Simulation summary

platinum [Fm-3m], Cu on a lattice site, site fraction 1/27 by LDA → density of states within about 0.4 eV of the Fermi level 1.464 states/eV per atom